crystal & symmetry & case & functional & remark & result & observed \\
\hline
Ni5AgIn9 & P31m & - & PBEsol & - & stiffness matrix element C33 208.9 GPa; stiffness matrix element C44 52.77 GPa; ν$_{VRH}$ 0.296; isotropic aggregate V$_P$ 4.395 km s⁻¹; v$_t$ (polycrystal) 2.368 km s⁻¹; Θ$_D$ (elastic) 300.4 K & - \\
ZrRu5Si4 & P4/mmm & +3.38% shear strain between [001] and [100] & HSE06 & - & calculated VBM–CBM gap 0.00 eV & - \\
Mn2FeGa & F-43m & - & PET-OMat-S (machine-learned potential) & - & volume 11.9 Å³/atom & - \\
Ag5CoAl4 & P4/mmm & on the lattice of Ir5CoAl4 & PBEsol+DMFT & - & calculated VBM–CBM gap 0.00 eV & - \\
Cd$_4$Hg$_3$S$_6$Se & R3m & - & HSE06 & - & ΔE$_f$ -0.52 eV atom⁻¹ & - \\
keatite (SiO$_2$) & P4$_3$2$_1$2 & +3.6% [001]/[110] shear strain & SOGGA11 & - & electron effective mass m* 0.57 m_e & SiO2 (amorphous): electron mass = 0.5 m_e (film, tunnelling effective mass, thermally grown thin oxide, Fowler-Nordheim tunnelling) \\
GdAgO$_2$ & R$\bar{3}$m & - & PBEsol+U+SOC & - & largest atomic spin magnetic moment 6.803 μB; maximum on-site orbital magnetic moment (absolute value) 0.009 μB & - \\
ScSbS & P4/nmm & - & r2SCAN & - & volume 21.8 Å³/atom & - \\
rock-salt AlSb & Fm$\bar{3}$m & - & PBEsol & - & crystallographic density D$_x$ 5.331 g/cc; mean NN distance 2.851 angstrom; unit-cell edge length a 5.701 angstrom; minimum Al–neighbor distance d$_{min}$ 2.851 angstrom & AlSb (cubic, F-43m): density = 4.26 g/cm³ (298 K) \\
Mn$_7$Os & I4/mmm & - & PBEsol & - & ΔE$_f$ 0.00 eV atom⁻¹ & - \\
GaAlSb$_2$ & Cm & - & r2SCAN & - & density of states N(E) averaged over approximately E$_F$ ± 0.2 eV 0.363 states/eV per atom; mean Fermi velocity ⟨v$_F$⟩ 9.830 10⁵ m/s & - \\
Sr$_4$AuZn$_3$ & Pmm2 & under biaxial strain of -3% in the (001) plane & PET-MAD-S 1.6 (machine-learned potential) & - & energy difference ΔE with respect to the unstrained lattice 3.302 meV per atom; average in-plane stress (tensile positive) -0.757 GPa & - \\
Co$_2$PtPdSi$_2$ & P$\bar{4}$m2 & - & rSCAN & - & density of states N(E) averaged over approximately E$_F$ ± 0.2 eV 0.512 states/eV per atom & - \\
SrCuO6I & P-31c & -2% biaxial strain in the (0001) plane & r2SCAN & - & volume 13.4 Å³/atom & - \\
Cs$_2$PtBi$_2$ & Cmcm & cell parameters taken from Cs$_2$PtSb$_2$ & TASK & doubtful & directional harmonic mean hole mass ⟨1/m$_h$*⟩⁻¹ 1.575 m_e & - \\
MnAu$_5$Ag$_2$ & I4/mmm & - & vdW-DF-C09 & - & density of states N(E) averaged over approximately E$_F$ ± 0.2 eV 0.313 states/eV per atom; spin polarization ratio near the Fermi energy -12.25 %; largest atomic spin magnetic moment 3.998 μB & - \\